formula; symmetry; case; method; surface energy per unit area [J/m^2]
ordered CdS0.5Se0.5(110) surface; No. 123; 8.3 Å thin film; r²SCAN; 0.37